Calculated properties

With r2SCAN+rVV10 shifted to the HSE06 gap, we obtain for K$_{3}$La$_{2}$AcS$_{6}$ (C2/m) a refractive index in the long-wavelength limit of 2.11, an optical permittivity ε$_{opt}$ of 4.47, a real refractive index (589 nm) of 2.21, a birefringence Δn at long wavelengths of 0.109, a birefringence value (Δn) at λ = 589 nm of 0.133 and an Abbe number (ν$_{d}$) of 16.
Calculations on LaAcCrN$_{4}$ (P2$_{1}$/m) with r2SCAN shifted to the HSE06 gap yield a refractive index in the long-wavelength limit of 2.62, an optical permittivity ε$_{opt}$ of 6.87, a real refractive index (589 nm) of 2.81, a birefringence Δn at long wavelengths of 0.071, a birefringence value (Δn) at λ = 589 nm of 0.105 and an Abbe number (ν$_{d}$) of 10.
Calculations on CdPSe$_{2}$S (C2/m) with r2SCAN+rVV10 shifted to the HSE06 gap yield a refractive index in the long-wavelength limit of 2.59, an optical permittivity ε$_{opt}$ of 6.72, a real refractive index (589 nm) of 2.78, a birefringence Δn at long wavelengths of 0.310, a birefringence value (Δn) at λ = 589 nm of 0.393 and an optical absorption edge at 1 μm⁻¹ (direct transitions only) of 3.11 eV.
Calculations on Rb2NaIrCl6 (P-3m1) with r2SCAN+rVV10 shifted to the HSE06 gap yield a refractive index in the long-wavelength limit of 1.76, an optical permittivity ε$_{opt}$ of 3.08, a real refractive index (589 nm) of 1.79, a birefringence Δn at long wavelengths of 0.003, a birefringence value (Δn) at λ = 589 nm of 0.003 and an Abbe number (ν$_{d}$) of 33.